Calculated properties

InGaZnO<sub>4</sub> (amorphous, low density, 5.24 g/cm³), H atom (neighbours Ga at 1.72 Å (which has 3 O), Ga at 1.74 Å (3 O); nearest O at 2.70 and 2.71 Å) at an O vacancy holding two H (charge +2; as one H on metal and a hydroxyl; the missing O was bonded to 2 Ga and 2 Zn; nearest metals Ga at 1.8 Å, Ga at 1.9 Å, Zn at 2.6 Å, Zn at 3.4 Å and Zn at 3.6 Å); HSE06 on r2SCAN geometries (remark: such values missed their lab check, which had only other elements; a learned potential made the glass; includes a lasting rearrangement of the glass); ²H QCC (C_Q): 0.079 MHz; asymmetry η<sub>Q</sub> of the quadrupole coupling tensor: 0.13